Simulation summary

When CH4 in No. 217 is calculated with rVV10 (remark: doubtful: two programs disagree under rVV10), the mean atomic volume is 9.0 Å^3/atom.
When Mo1 Pd7 in No. 139 (under biaxial strain of -2.25% in the (100) plane, other dimensions fixed) is calculated with PBEsol, the near-Fermi-level density of states (DOS, window half-width ≈ 0.2 eV) is 0.880 states/eV per atom, the total energy per atom referenced to zero strain is 23.60 meV atom⁻¹ and the ⟨σ∥⟩ (tension positive) is -12.31 GPa.
When KRbLa2O4 in P-6m2 is calculated with PBEsol, the density ρ is 5.159 g/cc, the average nearest-neighbour interatomic distance is 2.559 Å, the unit-cell edge length a is 3.693 Å, the unit-cell edge length c is 12.71 Å and the ⟨dNN⟩ (K site, 6-fold coordination) is 2.872 Å.
When Co1 Pd2 in No. 12 (ferromagnetic order) is calculated with HSE12s, the magnetic moment is 0.96 μ_B/atom.
We ran PBEsol on La8 P2 S1 Se1 Te4 in No. 12 and found that its lowest optical phonon frequency at Γ (imaginary shown as negative) is 62.72 cm⁻¹.
When FeB in Cmcm (+1.5% uniaxial strain along [010], other dimensions held) is calculated with PBEsol (remark: doubtful), the magnetic moment is 0.59 μ_B/atom. In experiments on unstrained FeB (Pnma), the saturation moment per atom is 0.56 μB (extrapolated to 0 K).
We ran r2SCAN+rVV10 on Y2Ag2In3 in C2/m and found that its mean atomic volume is 23.1 Å^3/atom.
When Cu1 Li7 in No. 12 is calculated with r2SCAN, the near-Fermi-level density of states (DOS, window half-width ≈ 0.2 eV) is 0.395 states/eV per atom and the energy relative to the Cmmm phase is 1.18 meV atom⁻¹.
When Ba1 Cu2 S4 Ti1 in No. 23 (3 GPa) is calculated with sX-LDA, the calculated band-gap energy is 1.61 eV.
We ran PBEsol on Na2BaIrO4 in I-4m2 and found that its formation enthalpy is -1.60 eV/atom.
We ran AK13 on Ac2 O4 Zn1 in No. 139 and found that its calculated direct band gap is 4.153 eV.
When In2 S1 Sn1 in No. 1 is calculated with BEEF-vdW (remark: doubtful: it includes the strain energy of another functional's geometry), the formation enthalpy is -0.16 eV/atom.